DFT results

Cu2 In1 Sc8 (space group C2/m, monoclinic) was studied in r²SCAN, where its nearest neighbours (Sc–Cu) equals 2.58 Å and its nearest neighbours (Sc–In) equals 3.01 Å.